We ran PBEsol on LiAuH2O2 in Pm and found that its formation energy is -0.78 eV per atom. We ran LDA on In2GaP3 in Cm (P1 order) and found that its formation energy is -0.26 eV per atom. When TiNiSi4 in P4/mmm, no. 123 is calculated with r2SCAN (remark: doubtful: it includes the strain energy of another functional's geometry), the formation energy is -0.36 eV per atom. We ran rev-vdW-DF2 on CdZn6O7 in R3m (remark: doubtful: it includes the strain energy of another functional's geometry) and found that its formation energy is -1.49 eV per atom. When Li3Cr3SiO8 in P2, no. 3 is calculated with PBE+U, the formation energy is -2.54 eV per atom. We ran rSCAN on CrMoO6 in P4mm, no. 99 (remark: doubtful: it includes the strain energy of another functional's geometry) and found that its formation energy is -1.78 eV per atom. When In4P2AsSb in R3m, no. 160 is calculated with r2SCAN, the formation energy is -0.30 eV per atom. We ran PET-OMAD-S (machine-learned potential) on Ga3Al3AsSb5 in P3m1 and found that its formation energy is -0.14 eV per atom. We ran PBE on CsCaBr3 in P63/mmc, no. 194 (remark: doubtful: it includes the strain energy of another functional's geometry) and found that its formation energy is -2.08 eV per atom. When In2Ti3VO9 in C2/m, no. 12 is calculated with PBE+U, the formation energy is -2.77 eV per atom. We ran rev-vdW-DF2 on Sn3NbS5Se3 in P3m1 and found that its formation energy is -0.38 eV per atom. We ran PET-OMat-S (machine-learned potential) on an isolated sheet of TiSSe and found that its formation energy is -1.21 eV per atom.